Computed values

At the derived from HSE06, and from the study of a defect (r2SCAN+rVV10, against HSE06's band edges) level, Zr_Al in alpha-silver aluminium oxide shows a formation energy of ionised Zr at the conduction-band bottom of 3.78 eV. According to derived from HSE06, and from a hydrogen-like model (on r2SCAN+rVV10's band mass), and from the study of a defect (r2SCAN+rVV10, against HSE06's band edges), Zr on Al's site in InAlN2 (P1) has a formation energy of ionised Zr at the conduction-band bottom of 0.47 eV.